Compound, Space group, Theory, Result
MnNi6Rh5, Immm, r²SCAN, ρλ figure of merit along the worst transport axis 10.0 ×10⁻¹⁶ Ω m²; transport spin polarization Pt 51 %
orthorhombic Ca3Ga4, "Immm, #71", r²SCAN, ρλ figure of merit along the worst transport axis 44.4 ×10⁻¹⁶ Ω m²
hexagonal Cr4GeInN2, "P-6m2, #187", r²SCAN, ρλ figure of merit along the worst transport axis 128 ×10⁻¹⁶ Ω m²
Y2MgZrO, P4/mmm, r²SCAN, ρλ figure of merit along the worst transport axis 15.5 ×10⁻¹⁶ Ω m²